When the reaction Hf(OtBu)4 → Hf(OtBu)3* + OtBu* (Hf(OtBu)4 = tetrakis(tert-butoxo)hafnium) at a full inhibitor layer of bis(dimethylamino)dimethylsilane (bound by SiMe2(NMe2)2 → SiC6H17N2* + ½ H2; 1.9 per nm²), less one molecule per cell, on bare Ru(0001) (1.57 nm² cell) is calculated with r2SCAN+rVV10 (remark: not checked against measurements; a product has no bond to the surface, and might desorb), the ΔE, separated reactants → adsorbed products is 0.65 eV.